First-principles data

According to ωB97M-V//ωB97X-D3(BJ), CaCl(g) + e⁻ → Ca(g) + Cl⁻(g) (remark: not checked against measurements) has a thermochemical threshold energy at 0 K of 0.48 eV.

At the r2SCAN+rVV10 level, SiCl4 adsorbed on fluorinated wurtzite ZnO(0001), with 5.6 bridging F per nm² (coverage 0.92 per nm², intact) (remark: not checked against measurements; the slab has an unscreened polarization field; at best metastable, as a reacted form is lower in r2SCAN+rVV10; a bond of the surface opens) shows an adsorption energy (negative if bound) of -1.44 eV.

According to harmonic transition-state theory on r2SCAN+rVV10//rev-vdW-DF2, the reaction TiNCl3* → TiCl3* + N* on N/Ti-terminated TiN(100) (remark: the same calculation in rev-vdW-DF2 missed its lab check on barriers) has a log10 of the forward rate constant in s⁻¹ (200 °C) of -16.1, a log10 of the forward rate constant in s⁻¹ (300 °C) of -11.0, a log10 of the forward rate constant in s⁻¹ (400 °C) of -7.4 and a log10 of the backward rate constant in s⁻¹ (300 °C, per site at unit coverages) of 11.4.

According to LAK on r2SCAN geometries, an O atom (neighbours Ga at 1.89 Å (which has 5 O), Ga at 2.04 Å (6 O), Ga at 2.08 Å (5 O), In at 2.09 Å (5 O); 2.72 Å from the defect) at an O vacancy (charge +1; the missing O was bonded to 2 In and 2 Ga; nearest metals Ga at 2.1 Å, In at 2.2 Å, In at 2.2 Å, Ga at 2.6 Å and Ga at 3.1 Å) in amorphous In-Ga oxide (In:Ga = 1:5) (remark: not checked against measurements; a learned potential made the glass; this form is never the stable one in HSE06) has an isotropic ¹⁷O hyperfine coupling of -57.7 MHz, a principal ¹⁷O hyperfine value (smallest in size) of -47.2 MHz, a principal ¹⁷O hyperfine value (middle in size) of -47.4 MHz and a principal ¹⁷O hyperfine value (largest in size) of -78.5 MHz.

At the hybrid DFT (HSE06) level, interstitial F in amorphous Ga2O3 (at a site where it rests at charge -1 as a fluoride ion, with F bonded to Ga at 1.94 Å, Ga at 2.13 Å, Fermi level at the conduction band minimum, against ½F2) (remark: a learned potential made the glass; not checked against measurements; one site in one model) shows a formation energy (charge -1) of -3.54 eV.

According to DFT (r2SCAN), SiC (polytype 4H, P63mc) with 3.8×10²⁰ cm⁻³ of B impurities at 0.781% occupancy of the C sublattice (periodic array of neutral dopants, site beside 4 Si (quasi-cubic), at the undoped r2SCAN lattice, a competing form, moved to the site beside 4 Si (hexagonal), site symmetry 3m) (remark: not checked against measurements) has an energy relative to the preferred form with site symmetry 3m of 0.05 eV, a mean nearest-neighbor distance of B of 1.931 Å, a shortest nearest-neighbor distance of B of 1.924 Å, a longest nearest-neighbor distance of B of 1.934 Å, a displacement of B from the lattice site of 0.02 Å and a magnetic moment per dopant of 0.59 μB.

According to CCSD(T)//PBE0-D3(BJ), the gas-phase reaction TiI4 + H2 → TiHI3 + HI (remark: not checked against measurements) has an activation enthalpy at 298 K (one step, from separated reactants) of 170.1 kJ/mol.

According to DFT (PBEsol), the band of the O-H stretch of weakly hydrogen-bonded OH bonded to Si (one mode per cell) at the reacting site before the step O-H* + SiH2I2 → O-SiH2I* + HI on α-cristobalite SiO2(101) with 4.9 single silanols per nm² (1.6 nm² cell) (remark: such values missed their lab check in r2SCAN+rVV10) has a harmonic wavenumber of 3493 cm-1.

According to DFT (r2SCAN), the F_i–H_i center in InGaZnO4 (space group P2/m, #10) (with its cations ordered, net spin 1 μB at charge +1 and 0 μB at charge 0) (remark: the same atoms are lower as another defect; one charge would lose its carrier to a band; such values missed their lab check) has an effective phonon energy (charge +1, along the +1/0 configuration coordinate) of 19 meV, a relaxation energy (charge 0, from the geometry of charge +1) of 1.10 eV, a Huang Rhys factor (charge 0, from the geometry of charge +1) of 36, an effective phonon energy (charge 0, along the +1/0 configuration coordinate) of 27 meV and an emission width at 0 K (electron capture at charge +1) of 0.50 eV.

At the r2SCAN+rVV10 level, a free-standing (0001) film of 4 cation layers cut from hexagonal (P-3m1) La2O3 (indexed on a 3.9 × 3.9 × 6.1 Å cell, at +2% biaxial strain, bare) (remark: not checked against measurements) shows an in-plane stress along the cell's 4.01 Å edge (of the equally strained bulk crystal, positive if tensile) of 4.26 GPa, an in-plane stress perpendicular to the cell's 4.01 Å edge (of the equally strained bulk crystal, positive if tensile) of 4.27 GPa, an in-plane shear stress magnitude along the cell's 4.01 Å edge (of the equally strained bulk crystal) of 0.00 GPa, a surface stress along the cell's 4.01 Å edge (positive if tensile) of 3.08 N/m, a surface stress perpendicular to the cell's 4.01 Å edge (positive if tensile) of 3.14 N/m and a magnitude of the shear surface stress along the cell's 4.01 Å edge of 0.01 N/m.

At the B2GP-PLYP-D3(BJ)//ωB97X-D3(BJ) level, the Sc–Cl bond in gas-phase ScCl (remark: not checked against measurements; a ground state's spin is unsure) shows a bond dissociation energy at 0 K of 4.48 eV.

At the PBEsol ΔSCF on r2SCAN+rVV10 geometries level, a surface Hf atom (bonded to 7 O, and to F of the adsorbate; 1.9 Å below the adsorbate-free surface's top heavy atom) beside intact adsorbed WF6 on hydroxylated m-HfO2(-111) with terminal and bridging OH coverages of 2.3 and 2.3 nm⁻² (coverage 0.76 per nm²) (remark: its lab check passed, but had no case like this; less sure for a transition metal in a compound) shows a core-level Hf 4f7/2 binding-energy shift (relative to the substrate's own line) of 0.38 eV.

According to DFT (r2SCAN), Mo (space group Im-3m, #229) (in tension along [100], other stresses relaxed) has a Young's modulus (at small strain) of 406 GPa.

According to a collision-limit estimate on CCSD(T)//PBE0-D3(BJ), the gas-phase reaction CrO3 → CrO2 + O (remark: not checked against measurements; a large T1 diagnostic) has a log10 of an upper bound on the high-pressure rate constant in s⁻¹ (200 °C) of -30.4, a log10 of an upper bound on the high-pressure rate constant in s⁻¹ (300 °C) of -22.0 and a log10 of an upper bound on the high-pressure rate constant in s⁻¹ (400 °C) of -16.0.

At the RPBE//rev-vdW-DF2 level, [Al(CH3CH(CH2)CH3)2F] adsorbed on a γ-TiAl(110) slab terminated by Al atoms (remark: the same calculation in rev-vdW-DF2 missed its lab check) shows an adsorption energy (negative if bound) of -0.38 eV and a formation energy (against Al(s), CH4(g), HF(g) and H2(g)) of 4.66 eV.

At the B2GP-PLYP-D3(BJ)//ωB97X-D3(BJ) level, the gas-phase dissociation BF3(PMe3) → BF2(PMe3) + F (remark: not checked against measurements) shows a bond dissociation energy at 0 K of 6.91 eV.

At the LAK on r2SCAN geometries level, an O atom (bonded to 1 In, 1 Ga and 2 Zn at 1.89 to 2.33 Å) in amorphous In-Ga-Zn-O (In:Ga:Zn = 1:3:2) (defect-free, quenched sample 2) (remark: such values missed their lab check; a learned potential made the glass; the sign means little, as η is near 1) shows a quadrupole coupling C_Q of ¹⁷O of -3.61 MHz.

At the r2SCAN+rVV10 level, ferroelectric t-PbTiO3(001) (P4mm) between (001)-oriented platinum plates with no voltage across them (17 cation planes thick, ending in PbO, at -1% biaxial strain, fcc Pt strained to fit the film, abrupt single-domain model, at the interface that the polarization points toward) (remark: not checked against measurements) shows a distance from the film's outermost cations to the electrode's first plane of 2.69 Å, a buckling of the electrode's first plane of 0.09 Å, a Bader charge of the nearer half of the electrode of -2.27 e/nm², a mean Bader charge of the film's outermost O of -1.16 e and a greatest height of the film's O beyond its outermost cations of -0.55 Å.

At the DFT (r2SCAN) level, the asymmetric 33.6° grain boundary (-2 -13 5)/(-3 -3 2) (Σ33) in fcc Rh shows a radius of the largest interstitial hole, to the nearest nucleus of 2.17 Å.

According to HSE06-D3(BJ)//r2SCAN+rVV10 with a CCSD(T) cluster correction, the etch step (*Si)2(*SiH)SiH + HCl(g) → (*Si)2SiHCl + *SiH2 (HCl breaking the Si-Si dimer bond; biaxially strained by -2%) on hydrogen-passivated Si(100)-2×1 surface with one hydrogen atom on each dimer atom (1.14 nm² cell) (remark: not checked against measurements) has an adsorption energy before reaction (negative if bound) of -0.15 eV and a reaction energy (from the separated reactants to the product) of -0.90 eV.

At the LAK on r2SCAN geometries level, a Ga atom (bonded to 5 O; 3.35 Å from the defect) at interstitial H (charge -1; as H on metal; nearest metals In at 1.8 Å, Zn at 2.1 Å, In at 2.6 Å, Zn at 2.8 Å and In at 3.0 Å) in amorphous In-Ga-Zn-O (In:Ga:Zn = 4:1:1) (remark: such values missed their lab check; a learned potential made the glass; usually not the lowest form at this charge) shows a quadrupole coupling C_Q of ⁷¹Ga of 23.6 MHz.

At the rev-vdW-DF2 level, an adlayer of tmeda on Ni(111) (1.32 nm² cell, tmeda: tetramethylethylenediamine) shows a work function (3.0 per nm²) of 2.78 eV and a mean Bader charge per adsorbate (3.0 per nm²) of 0.01 e.

According to ωB97M-V//ωB97X-D3(BJ), loss of neutral CO from Co(SiCl3)(CO)4⁻ to form Co(SiCl3)(CO)3⁻ in the gas phase (remark: not checked against measurements; the double hybrid and the other functionals disagree) has a dissociation energy at 0 K of 0.03 eV.

At the harmonic transition-state theory on RPBE//rev-vdW-DF2 level, CH2NH2* dissociation into CH2* and NH2* on Ir(111) shows a log10 of the forward rate constant in s⁻¹ (200 °C) of -4.7, a log10 of the forward rate constant in s⁻¹ (300 °C) of -1.4, a log10 of the forward rate constant in s⁻¹ (400 °C) of 0.9 and a log10 of the backward rate constant in s⁻¹ (300 °C, per site at unit coverages) of 0.8.